[r²SCAN shifted to the HSE06 gap] RbSr2SbO5 in No. 71: direct optical absorption onset E_onset at 1 μm⁻¹ = 4.99 eV, calculated absorption onset energy minus bandgap = 0.74 eV, direct optical absorption onset E_onset at 10 μm⁻¹ = 5.62 eV, α_direct at λ = 589 nm = 0.00 per μm, limiting efficiency of a 0.5-micrometre-thick solar cell based on the direct absorption spectrum = 0.0 %
[r²SCAN+U shifted to the HSE06 gap] NdMnO4 in No. 141 (remark: 4f levels left out): direct optical absorption onset E_onset at 1 μm⁻¹ = 3.34 eV, calculated absorption onset energy minus bandgap = 0.14 eV, direct optical absorption onset E_onset at 10 μm⁻¹ = 3.37 eV, α_direct at λ = 589 nm = 0.00 per μm, limiting efficiency of a 0.5-micrometre-thick solar cell based on the direct absorption spectrum = 1.9 %
[r²SCAN shifted to the HSE06 gap] NaB3O3(OH)4 in No. 15: direct optical absorption onset E_onset at 1 μm⁻¹ = 8.16 eV, calculated absorption onset energy minus bandgap = 0.77 eV, direct optical absorption onset E_onset at 10 μm⁻¹ = 9.20 eV, α_direct at λ = 589 nm = 0.00 per μm, limiting efficiency of a 0.5-micrometre-thick solar cell based on the direct absorption spectrum = 0.0 %
[r²SCAN shifted to the HSE06 gap] Ag3Hf2F14 in No. 2: direct optical absorption onset E_onset at 1 μm⁻¹ = 2.95 eV, calculated absorption onset energy minus bandgap = 0.06 eV, direct optical absorption onset E_onset at 10 μm⁻¹ = 3.05 eV, α_direct at λ = 589 nm = 0.00 per μm, limiting efficiency of a 0.5-micrometre-thick solar cell based on the direct absorption spectrum = 5.1 %
[r²SCAN+rVV10 shifted to the HSE06 gap] Cs3BiBr6 in P42/m: direct optical absorption onset E_onset at 1 μm⁻¹ = 4.37 eV, calculated absorption onset energy minus bandgap = 0.14 eV, direct optical absorption onset E_onset at 10 μm⁻¹ = 4.43 eV, α_direct at λ = 589 nm = 0.00 per μm, limiting efficiency of a 0.5-micrometre-thick solar cell based on the direct absorption spectrum = 0.0 %
[r²SCAN+rVV10 shifted to the HSE06 gap] C13H13BrN2O5 in No. 4: direct optical absorption onset E_onset at 1 μm⁻¹ = 3.39 eV, calculated absorption onset energy minus bandgap = 0.03 eV, direct optical absorption onset E_onset at 10 μm⁻¹ = 4.82 eV, α_direct at λ = 589 nm = 0.00 per μm, limiting efficiency of a 0.5-micrometre-thick solar cell based on the direct absorption spectrum = 0.6 %
[r²SCAN+rVV10 shifted to the HSE06 gap] RbMgBr3 in No. 194: direct optical absorption onset E_onset at 1 μm⁻¹ = 5.57 eV, calculated absorption onset energy minus bandgap = 0.34 eV, direct optical absorption onset E_onset at 10 μm⁻¹ = 6.35 eV, α_direct at λ = 589 nm = 0.00 per μm, limiting efficiency of a 0.5-micrometre-thick solar cell based on the direct absorption spectrum = 0.0 %
[r²SCAN+rVV10 shifted to the HSE06 gap] HoCl2F in No. 71 (remark: 4f levels left out): direct optical absorption onset E_onset at 1 μm⁻¹ = 6.17 eV, calculated absorption onset energy minus bandgap = 0.44 eV, direct optical absorption onset E_onset at 10 μm⁻¹ = 6.59 eV, α_direct at λ = 589 nm = 0.00 per μm, limiting efficiency of a 0.5-micrometre-thick solar cell based on the direct absorption spectrum = 0.0 %
[r²SCAN shifted to the HSE06 gap] K3Y2PuO6 in C2/m: direct optical absorption onset E_onset at 1 μm⁻¹ = 3.08 eV, calculated absorption onset energy minus bandgap = 0.24 eV, direct optical absorption onset E_onset at 10 μm⁻¹ = 4.07 eV, α_direct at λ = 589 nm = 0.00 per μm, limiting efficiency of a 0.5-micrometre-thick solar cell based on the direct absorption spectrum = 4.3 %
[r²SCAN+U shifted to the HSE06 gap] Mn2ZrSnO6 in No. 146: direct optical absorption onset E_onset at 1 μm⁻¹ = 4.22 eV, calculated absorption onset energy minus bandgap = 0.51 eV, direct optical absorption onset E_onset at 10 μm⁻¹ = 4.84 eV, α_direct at λ = 589 nm = 0.00 per μm, limiting efficiency of a 0.5-micrometre-thick solar cell based on the direct absorption spectrum = 0.1 %
[r²SCAN shifted to the HSE06 gap] BaSr(CN2)Cl2 in No. 8: direct optical absorption onset E_onset at 1 μm⁻¹ = 5.67 eV, calculated absorption onset energy minus bandgap = 0.43 eV, direct optical absorption onset E_onset at 10 μm⁻¹ = 5.75 eV, α_direct at λ = 589 nm = 0.00 per μm, limiting efficiency of a 0.5-micrometre-thick solar cell based on the direct absorption spectrum = 0.0 %
[r²SCAN+rVV10 shifted to the HSE06 gap] RbBeGaBr4 in No. 11: direct optical absorption onset E_onset at 1 μm⁻¹ = 4.09 eV, calculated absorption onset energy minus bandgap = 0.10 eV, direct optical absorption onset E_onset at 10 μm⁻¹ = 4.78 eV, α_direct at λ = 589 nm = 0.00 per μm, limiting efficiency of a 0.5-micrometre-thick solar cell based on the direct absorption spectrum = 0.0 %